{"compound": "the aqueous cleavage of the Si-C bond of Si(OH)3-CH3 (a cluster model of a low-k organosilicate) by HF", "system": "4 further explicit waters, etchant at 1 mol/L, associative path", "method": "ωB97M-V/SMD//B3LYP-D4", "remark": "this method missed its lab check", "relative electronic energy of the pre-reactive complex (separated reactants set to zero) [kJ/mol]": -43.7, "relative electronic energy of TS1 (Si–F formation and 2 H transfers, separated reactants taken as zero) [kJ/mol]": 6.6, "relative electronic energy of the adduct intermediate (separated reactants set to zero) [kJ/mol]": -43.2, "second-transition-state electronic energy ΔE measured from the isolated reactants (Si–C bond scission accompanied by 4 H transfers) [kJ/mol]": 105.6, "electronic energy change from the isolated reactants to the product complex [kJ/mol]": -144.8}
{"compound": "HF attack on a Si(OH)F₂-OSiH₃ cluster representing SiO₂ with Si–O bond rupture in aqueous medium", "system": "associative attack at 1 molar etchant, with 4 more water molecules included explicitly", "method": "ωB97M-V/SMD//B3LYP-D4", "remark": "this method missed its lab check", "relative electronic energy of the pre-reactive complex (separated reactants set to zero) [kJ/mol]": -35.8, "Eel(TS1) − Eel(separated reactants) for Si–F bond formation with H transfer [kJ/mol]": -28.4, "relative electronic energy of the adduct intermediate (separated reactants set to zero) [kJ/mol]": -68.4, "electronic energy ΔEel of the second TS (H transfer with rupture of the Si–O bond) referenced to the infinitely separated reactants [kJ/mol]": -25.9, "electronic energy change from the isolated reactants to the product complex [kJ/mol]": -55.0}
{"compound": "the aqueous cleavage of the Hf-O bond of Hf(OH)3-OY(OH)2(H2O) (a cluster model of doped or mixed HfO2) by H2O2 (keeping its O-O bond)", "system": "3 further explicit waters, etchant at 1 mol/L, a path on which the metal first binds the new group", "method": "ωB97M-V/SMD//B3LYP-D4", "remark": "this method missed its lab check; includes the metal's uptake of water; the metal may hold too few waters; forms with a further bridge, which can be much lower, were left out", "relative electronic energy of the pre-reactive complex (separated reactants set to zero) [kJ/mol]": -182.8, "Eel(TS1) − Eel(separated reactants) for Hf–O bond formation with H transfer [kJ/mol]": -155.8, "first-intermediate electronic energy (after the metal binds a new group other than water, before bond cleavage) referenced to the reactants at infinite separation [kJ/mol]": -196.3, "TS2 electronic energy (2 × H transfer, vs. free reactants) [kJ/mol]": -163.4, "second-intermediate electronic energy (bond not yet cleaved, incoming non-water group coordinated to the metal, zero at infinitely separated reactants) [kJ/mol]": -200.7, "ΔE(TS3, Hf–O cleavage) relative to isolated reactants [kJ/mol]": -137.4}
{"compound": "aqueous SiF₃-OSi(OH)₃ + F⁻ reaction (Si–O cleavage, SiO₂ cluster model)", "system": "associative attack at 1 molar etchant, with 6 more water molecules included explicitly", "method": "ωB97M-V/SMD//B3LYP-D4", "remark": "this method missed its lab check", "relative electronic energy of the pre-reactive complex (separated reactants set to zero) [kJ/mol]": -68.5, "electronic energy of the first transition state (Si-F bond formation) relative to the separated reactants [kJ/mol]": -65.5, "electronic energy change from the separated reactants to the first intermediate (adduct) [kJ/mol]": -121.1, "Eel(TS2, Si–O forming) − Eel(separated reactants) [kJ/mol]": -103.3, "ΔE_elec of INT2 (adduct) vs. separated reactants [kJ/mol]": -136.5, "ΔE(TS3, H transfer) relative to isolated reactants [kJ/mol]": -113.1}
{"compound": "the aqueous cleavage of the Si-O bond of Si(OH)3-OB(OH)3⁻ (a cluster model of borosilicate glass) by H2PO4⁻", "system": "3 further explicit waters, etchant at 1 mol/L, associative path", "method": "ωB97M-V/SMD//B3LYP-D4", "remark": "this method missed its lab check; continuum solvation is poor at so high a charge", "relative electronic energy of the pre-reactive complex (separated reactants set to zero) [kJ/mol]": -77.1, "Eel(TS1) − Eel(separated reactants) for Si–O bond formation with H transfer [kJ/mol]": -23.7, "relative electronic energy of the adduct intermediate (separated reactants set to zero) [kJ/mol]": -44.0, "electronic energy of TS2 (Si-O bond cleavage) relative to the separated reactants [kJ/mol]": -39.5, "electronic energy change from the isolated reactants to the product complex [kJ/mol]": -63.7}
{"compound": "aqueous cleavage of the Si-N bond of Si(SiH3)2(NH2)-NHSiH3 (a cluster model of silicon-rich nitride) by water", "system": "associative route in pure H₂O, 3 explicit waters in addition to the reactants", "method": "ωB97M-V/SMD//B3LYP-D4", "remark": "this method missed its lab check", "relative electronic energy of the pre-reactive complex (separated reactants set to zero) [kJ/mol]": -34.3, "Eel(TS1) − Eel(separated reactants) for Si–O bond formation with H transfer [kJ/mol]": 30.6, "electronic energy change from the separated reactants to the first intermediate (adduct) [kJ/mol]": -59.1, "TS2 electronic energy (2 × H transfer, vs. free reactants) [kJ/mol]": 24.7, "ΔE_elec of INT2 (adduct) vs. separated reactants [kJ/mol]": -20.4, "electronic energy change from the separated reactants to the third transition state, in which the Si–N bond is cleaved and H is transferred [kJ/mol]": 4.3}
{"compound": "the aqueous cleavage of the Ge-O bond of Ge(OH)3-OGe(OH)3 (a cluster model of GeO2) by acid hydrolysis with H3O⁺", "system": "4 further explicit waters, etchant at 1 mol/L, associative path", "method": "ωB97M-V/SMD//B3LYP-D4", "remark": "this method missed its lab check; probably too high, as the hydronium must stay beside the bond", "relative electronic energy of the pre-reactive complex (separated reactants set to zero) [kJ/mol]": -58.4, "electronic energy of the first transition state (Ge-O bond formation) relative to the separated reactants [kJ/mol]": -43.2, "electronic energy change from the separated reactants to the first intermediate (adduct) [kJ/mol]": -54.4, "electronic energy of TS2 (H transfer) relative to the separated reactants [kJ/mol]": -32.9, "ΔE_elec of INT2 (adduct) vs. separated reactants [kJ/mol]": -36.9, "ΔE(TS3, H transfer) relative to isolated reactants [kJ/mol]": -26.6}
{"compound": "SiON wet-etch step in which H₃PO₄ cleaves the Si-O bond of the model cluster SiF₃-OSi(NH₂)₃ in water", "system": "associative attack at 1 molar etchant, with 3 more water molecules included explicitly", "method": "ωB97M-V/SMD//B3LYP-D4", "remark": "this method missed its lab check", "relative electronic energy of the pre-reactive complex (separated reactants set to zero) [kJ/mol]": -75.3, "electronic energy change from the separated reactants to the first intermediate (adduct) [kJ/mol]": -104.4, "Eel(TS2, Si–O forming) − Eel(separated reactants) [kJ/mol]": -83.4, "ΔE_elec of INT2 (adduct) vs. separated reactants [kJ/mol]": -121.4, "electronic energy of TS3 (2 H transfers) relative to the separated reactants [kJ/mol]": -103.6, "electronic energy of the third intermediate (an adduct) with respect to the isolated reactants [kJ/mol]": -128.0}
{"compound": "aqueous cleavage of the B-O bond of B(OH)2-OPO(OH)2 (a cluster model of borophosphosilicate glass) by H3PO4", "system": "associative attack at 1 molar etchant, with 3 more water molecules included explicitly", "method": "ωB97M-V/SMD//B3LYP-D4", "remark": "this method missed its lab check", "relative electronic energy of the pre-reactive complex (separated reactants set to zero) [kJ/mol]": -63.1, "relative electronic energy of TS1 (B–O formation and 2 H transfers, separated reactants taken as zero) [kJ/mol]": -49.0, "electronic energy change from the separated reactants to the first intermediate (adduct) [kJ/mol]": -78.6, "electronic energy of TS2 (H transfer) relative to the separated reactants [kJ/mol]": -62.1, "ΔE_elec of INT2 (adduct) vs. separated reactants [kJ/mol]": -71.4, "electronic energy change from the separated reactants to the third transition state, in which the B–O bond is cleaved and H is transferred [kJ/mol]": -58.2}
{"compound": "the aqueous cleavage of the Si-Si bond of SiF3-SiH2OH (a cluster model of silicon) by HF", "system": "3 further explicit waters, etchant at 1 mol/L, associative path", "method": "ωB97M-V/SMD//B3LYP-D4", "remark": "this method missed its lab check", "relative electronic energy of the pre-reactive complex (separated reactants set to zero) [kJ/mol]": -29.8, "electronic energy of the first transition state relative to the separated reactants (Si-F forms, Si-O forms and H transfer) [kJ/mol]": -3.8, "relative electronic energy of the adduct intermediate (separated reactants set to zero) [kJ/mol]": -41.7, "ΔE(TS2) relative to separated reactants, Si-Si bond cleavage with 3 H transfers [kJ/mol]": 15.4, "electronic energy change from the isolated reactants to the product complex [kJ/mol]": -180.7}
{"compound": "OH⁻-induced splitting of Hf(OH)₃-OHf(OH)₃ (HfO₂ model cluster) at its Hf–O bond under aqueous conditions", "system": "extra explicit H2O: 6, etchant: 1 mol/L, reaction type: hydrolysis", "method": "ωB97M-V/SMD//B3LYP-D4", "remark": "this method missed its lab check; includes the metal's uptake of water; the metal may hold too few waters; forms with a further bridge, which can be much lower, were left out", "relative electronic energy of the pre-reactive complex (separated reactants set to zero) [kJ/mol]": -250.8, "electronic energy of the Hf–O bond-breaking TS with respect to the isolated reactants [kJ/mol]": -200.6, "electronic energy change from the isolated reactants to the product complex [kJ/mol]": -218.6}
{"compound": "wet chemical oxidation of the Si-Ge bond in SiGe (cluster model SiH₂(GeH₃)-GeH₃) by HO₂⁻ in water", "system": "stepwise oxidative pathway, 1 M etchant, 6 added explicit waters", "method": "ωB97M-V/SMD//B3LYP-D4", "remark": "this method missed its lab check", "relative electronic energy of the pre-reactive complex (separated reactants set to zero) [kJ/mol]": -29.7, "electronic energy of the first transition state (Si-O bond formation) relative to the separated reactants [kJ/mol]": -26.9, "relative electronic energy of the adduct intermediate (separated reactants set to zero) [kJ/mol]": -38.5, "electronic energy of the second transition state relative to the separated reactants, Ge-O forms, Si-Ge breaks, O-O breaks and H transfer [kJ/mol]": 2.1, "electronic energy change from the isolated reactants to the product complex [kJ/mol]": -477.1}
{"compound": "the aqueous cleavage of the Si-O bond of Si(OSiH3)(OH)2-OSiH3 (a cluster model of SiO2) by OH⁻", "system": "1 further explicit water, etchant at 1 mol/L, associative path", "method": "ωB97M-V/SMD//B3LYP-D4", "remark": "this method missed its lab check; with so few waters the separated reactants lie too high, so the etchant seems too reactive", "relative electronic energy of the pre-reactive complex (separated reactants set to zero) [kJ/mol]": -92.1, "Eel(TS1) − Eel(separated reactants) for Si–O bond formation with H transfer [kJ/mol]": -45.2, "relative electronic energy of the adduct intermediate (separated reactants set to zero) [kJ/mol]": -95.0, "electronic energy of TS2 (Si-O bond cleavage) relative to the separated reactants [kJ/mol]": -67.0, "electronic energy change from the isolated reactants to the product complex [kJ/mol]": -92.2}
{"compound": "combined attack of HF and H₃O⁺ on a Si(OH)₃-NHSi(CH₃)₃ cluster representing SiCN with Si–N bond rupture in aqueous medium", "system": "3 additional explicit water molecules, 1 M preassociated etchant, associative pathway", "method": "ωB97M-V/SMD//B3LYP-D4", "remark": "this method missed its lab check", "relative electronic energy of the pre-reactive complex (separated reactants set to zero) [kJ/mol]": -85.3, "electronic energy of the first transition state (Si-F bond formation) relative to the separated reactants [kJ/mol]": -65.8, "relative electronic energy of the adduct intermediate (separated reactants set to zero) [kJ/mol]": -124.7, "electronic energy of TS2 (Si-N bond cleavage) relative to the separated reactants [kJ/mol]": -89.0, "electronic energy change from the isolated reactants to the product complex [kJ/mol]": -171.0}
{"compound": "Si-Si bond oxidation by H₂O₂ with F⁻ ions in aqueous solution, SiH₂(OH)-SiH₃ cluster model of silicon", "system": "1 mol dm⁻³ preassociated etchant, 3 further water molecules treated explicitly, oxidation in more than one elementary step", "method": "ωB97M-V/SMD//B3LYP-D4", "remark": "this method missed its lab check", "relative electronic energy of the pre-reactive complex (separated reactants set to zero) [kJ/mol]": -38.6, "electronic energy change from the separated reactants to the first intermediate (adduct) [kJ/mol]": -3.7, "TS2 electronic energy (2 × H transfer, vs. free reactants) [kJ/mol]": 13.6, "ΔE_elec of INT2 (adduct) vs. separated reactants [kJ/mol]": -9.0, "electronic energy of the third transition state relative to the separated reactants (Si-O forms, Si-Si breaks, O-O breaks and H transfer) [kJ/mol]": 28.8, "electronic energy change from the isolated reactants to the product complex [kJ/mol]": -580.9}
{"compound": "aqueous-phase rupture of the Ge–Si linkage in GeH(OH)₂-SiH₃, a cluster mimicking SiGe, by OH⁻ in the presence of N(CH₃)₄⁺", "system": "3 additional explicit water molecules, 1 M preassociated etchant, associative pathway", "method": "ωB97M-V/SMD//B3LYP-D4", "remark": "this method missed its lab check", "relative electronic energy of the pre-reactive complex (separated reactants set to zero) [kJ/mol]": -61.9, "relative electronic energy of TS1 (Ge–O formation and 2 H transfers, separated reactants taken as zero) [kJ/mol]": -30.4, "electronic energy change from the separated reactants to the first intermediate (adduct) [kJ/mol]": -57.1, "electronic energy of TS2 (Ge-Si bond cleavage) relative to the separated reactants [kJ/mol]": 5.6, "INT2 electronic energy relative to infinitely separated reactants (bond broken, new substituent on the central atom) [kJ/mol]": -2.4, "ΔE(TS3, H transfer) relative to isolated reactants [kJ/mol]": 19.0}
{"compound": "reaction of PO(OH)₂-OSi(OH)₃ (phosphosilicate glass model cluster) with HF in water to break the P–O bond", "system": "associative attack at 1 molar etchant, with 3 more water molecules included explicitly", "method": "ωB97M-V/SMD//B3LYP-D4", "remark": "this method missed its lab check", "relative electronic energy of the pre-reactive complex (separated reactants set to zero) [kJ/mol]": -71.4}
{"compound": "aqueous-phase Si–N bond cleavage by H2O in the silicon nitride model cluster Si(NH₂)₂(OH)-NHSiH₃", "system": "associative route in pure H₂O, 2 explicit waters in addition to the reactants", "method": "ωB97M-V/SMD//B3LYP-D4", "remark": "this method missed its lab check", "relative electronic energy of the pre-reactive complex (separated reactants set to zero) [kJ/mol]": -45.8, "relative electronic energy of TS1 (Si–O formation and 2 H transfers, separated reactants taken as zero) [kJ/mol]": 9.7, "electronic energy change from the separated reactants to the first intermediate (adduct) [kJ/mol]": -78.6, "electronic energy of TS2 (H transfer) relative to the separated reactants [kJ/mol]": -27.2, "ΔE_elec of INT2 (adduct) vs. separated reactants [kJ/mol]": -33.7, "ΔE(TS3, H transfer) relative to isolated reactants [kJ/mol]": -30.1}
{"compound": "the aqueous cleavage of the Si-Si bond of SiH(OH)-SiH2 in the ring SiH(OH)(SiH2)5 (a cluster model of amorphous silicon) by HF", "system": "3 further explicit waters, etchant at 1 mol/L, associative path", "method": "ωB97M-V/SMD//B3LYP-D4", "remark": "this method missed its lab check", "relative electronic energy of the pre-reactive complex (separated reactants set to zero) [kJ/mol]": -38.1, "relative electronic energy of TS1 (Si–F formation and 2 H transfers, separated reactants taken as zero) [kJ/mol]": -1.4, "electronic energy change from the separated reactants to the first intermediate (adduct) [kJ/mol]": -12.3, "ΔE‡_elec (separated reactants → TS2, Si–Si bond rupture) [kJ/mol]": 23.0, "INT2 electronic energy relative to infinitely separated reactants (bond broken, new substituent on the central atom) [kJ/mol]": 9.7, "electronic energy of TS3 (2 H transfers) relative to the separated reactants [kJ/mol]": 19.1}
{"compound": "aqueous oxidation of the Si-Si bond of SiF-Si at a corner of a ten-atom cage cut from silicon and capped with H, as on a (111) face (a cluster model of silicon) by H2SO5", "system": "one-step oxidation mechanism, with 3 additional explicit waters, etchant as a preformed complex at 1 M", "method": "ωB97M-V/SMD//B3LYP-D4", "remark": "this method missed its lab check", "relative electronic energy of the pre-reactive complex (separated reactants set to zero) [kJ/mol]": -24.4, "electronic energy of the transition state relative to the separated reactants (2 Si-O bonds form, Si-Si breaks, O-O breaks and 2 H transfers) [kJ/mol]": 55.9, "electronic energy change from the isolated reactants to the product complex [kJ/mol]": -534.1}